Calculated properties

HSE06 ΔSCF on r²SCAN geometries predicts that the F-Mg pair (F(C)–Mg(Si)) in 4H-silicon carbide (4H polytype, charge +1, on the Si site with 4 C at 1.88 to 1.89 Å and the C site with 4 Si at 1.88 to 1.90 Å, atom: F with 3 Si at 1.88 to 2.31 Å and 1 Mg at 2.06 Å, part of the defect) (remark: such values missed their lab check, which had only other elements) has a core-level F 1s binding-energy shift (relative to F on C's site at charge +1) of 0.44 eV. optB88-vdW//rev-vdW-DF2 predicts that the reaction Co(iPr-dad)2* → Co(iPr-dad)* + iPr-dad* on Si-terminated CoSi2(111) precovered with 16.1 Si per nm² (1.49 nm² cell, iPr-dad: 1,4-diisopropyl-1,4-diazabutadiene) (remark: the same calculation in rev-vdW-DF2 missed its lab check on clean surfaces' barriers; the surface itself rearranges; only an estimate, as no saddle converged) has an activation barrier from the adsorbed reactant of 1.51 eV and an energy of the transition state relative to the gas-phase reactant of -0.29 eV. PBEsol ΔSCF on HSE06 geometries gives a Ge atom (bonded to 3 Si at 2.40 to 2.49 Å; 2.1 Å from the defect's centre; 7.8 Å into the Si0.5Ge0.5 from the other interface) at a Si vacancy (charge -1; spin moment 1 μB; 7.7 Å into the Si0.5Ge0.5 from the interface) in a stack of fully strained Si0.5Ge0.5 on Si(001) (remark: atoms' shifts narrowly missed their lab check; one small model of the interface; the mean of any spin-split line) a core-level Ge 2p binding-energy shift (relative to the mean line inside the Si0.5Ge0.5 without the defect) of -0.76 eV. r²SCAN with HSE06 band edges gives interstitial Ag (Ag(i)) in ceria (cerium(IV) oxide) (remark: a further charge may be stable; a lower state may be missing) a highest stable charge of 3 e and a lowest stable charge of 1 e. r2SCAN gives the C-vacancy pair (C(i)–V(Al)) in Al5W (space group P6322) (vacant Al site, Wyckoff position 2d) a relaxation volume (216-site supercell) of 3.2 Å³, a distance from the defect atom to the nearest Al atom of 1.96 Å and a distance from the C defect atom to the center of the vacant site of 1.90 Å. HSE06 predicts that S on O's site next to Sr on Hf's site in monoclinic HfO2 (space group P21/c) (charge +1, spin 1/2, on the O site with 3 Hf at a mean 2.08 Å, about C1 symmetry, nucleus: Hf with 7 O at 2.09 to 2.25 Å and 1 S at 2.57 Å, 2.57 Å from the atom with the most spin) (remark: this charge is never the stable one; the isotropic part lacks core polarization) has a principal ¹⁷⁷Hf hyperfine value (smallest in size) of -5.52 MHz, a principal ¹⁷⁷Hf hyperfine value (middle in size) of -6.64 MHz and a principal ¹⁷⁷Hf hyperfine value (largest in size) of -6.88 MHz. r²SCAN+rVV10 predicts that the etch step (*O)3SiF + Cl2(g) → (*O)2SiClF + *OCl (Cl2 breaking the Si-O back bond) on α-quartz SiO2(10-10) with 7.6 vicinal silanols per nm² (periodic slab with a lateral area of 1.31 nm²) (remark: the reference surface relaxed to a lower form) has a length of the new Si-Cl bond in the product of 2.04 Å and a length of the new O-Cl bond in the product of 1.70 Å. RPBE//rev-vdW-DF2 predicts that the dissociation of adsorbed H2 into 2 H adatoms on Rh(111) with NH preadsorbed at 7.9 nm⁻² (simulation cell of 1.01 nm² in the surface plane) (remark: the layer rearranges into a higher form than its reference, and a lower one may exist) has an activation barrier from the adsorbed reactant of 0.67 eV, a reverse activation barrier from the separately adsorbed products of 0.32 eV and an energy of the transition state relative to the gas-phase reactant of 0.69 eV. PBEsol ΔSCF on r²SCAN+rVV10 geometries gives a surface W atom (bonded to 10 W, and to Al of the adsorbate; level with the adsorbate-free surface's top heavy atom; W-W 2.65 to 3.27 Å, W-adsorbate Al 2.66 Å; one of 2 alike) beside the adsorbed product of the step AlCl3 → AlCl2* + Cl* on pristine W(110) (surface concentration Γ = 0.88 nm⁻²) (remark: its lab check passed, but had no case like this; the product may have lower forms) a core-level W 4f7/2 binding energy (from the Fermi level, calibrated to one measured line) of 30.92 eV and a core-level W 4f7/2 binding-energy shift (relative to the substrate's own line) of -0.47 eV. PBEsol on r²SCAN geometries gives atomic Ir incorporated interstitially in silicon-rich a-SiN:H ([H] = 13 at.%) (total charge +3, EF halfway between the band edges, sample mean over cells with the metal at each cell's lowest-energy site) (remark: not checked against measurements; the glass is a bond-switching model; this method may prefer other sites) a solution energy (against bulk Ir) of 3.44 eV and a solution energy (against a free Ir atom) of -4.94 eV. HSE06 + one-dimensional multiphonon theory gives Mn on Sn's site in rutile SnO2 (space group P42/mnm) (net spin 4 μB at charge +1 and 3 μB at charge 0) (remark: the carrier changes its orbital on the way; other routes probably dominate; such values missed their lab check badly, and real capture can be far faster) a direct multiphonon capture cross-section at 300 K (electron capture at charge +1) of 3.8e-23 cm², a direct multiphonon capture cross-section at 150 K (electron capture at charge +1) of 3.8e-24 cm², a direct multiphonon capture cross-section at 450 K (electron capture at charge +1) of 2.8e-22 cm², a direct multiphonon capture coefficient at 300 K (electron capture at charge +1) of 9.3e-16 cm³/s and an activation energy of the capture cross-section near 300 K (electron capture at charge +1) of 0.12 eV. HSE06-D3(BJ)//r²SCAN+rVV10 predicts that the etch step (*Si)2(*SiF)SiF + HF(g) → (*Si)2SiF2 + *SiHF (HF breaking the Si-Si dimer bond) on (2×1)-reconstructed Si(100) carrying one F on every dimer atom (lateral cell area of 1.18 nm²) (remark: r2SCAN+rVV10 missed its lab check on barriers) has an activation barrier (from the adsorbed state) of 1.59 eV. BEEF-vdW on rev-vdW-DF2 geometries predicts that an ordered monolayer of the amine C6H7N (R-NH2 → RNH2*, R = phenyl) on clean α-Al2O3(1-102) surface (2.74 molecules per square nanometre, with 2 in the computational cell) (remark: this kind of calculation missed its lab check; such changes were mostly too negative) has a change in work function on coating (the step in the vacuum level, with no band bending) of -1.52 eV. r2SCAN gives the Mg-vacancy pair (Mg(Zn)–V(Zn)) in IGZO (InGaZnO4) (space group P2/m) (ordered cations, spin moment of 1 μB in the +1 charge state and 0 μB in the 0 charge state) (remark: one charge is never the lowest (negative U); the spin is unsure; from an extrapolated curve; such barriers missed their lab check, and real ones can be far lower) a classical capture barrier from the configuration-coordinate curves (electron capture at charge +1) of 0.01 eV, a Marcus capture barrier (electron capture at charge +1) of 0.03 eV, a classical capture barrier from the configuration-coordinate curves (hole capture at charge 0) of 0.12 eV and a Marcus capture barrier (hole capture at charge 0) of 0.14 eV. HSE06 predicts that an adsorbed Ti atom on free-standing monolayer 2H-MoS2 under 2% biaxial compressive strain (remark: the same atoms are lower as another defect; not checked against measurements) has a formation energy when neutral (from hcp Ti) of 2.47 eV. CCSD(T)//ωB97X-D3(BJ) gives the gas-phase dissociation SnCl2(PMe3) → SnCl2 + PMe3 (remark: not checked against measurements) a bond dissociation energy at 0 K of 1.08 eV.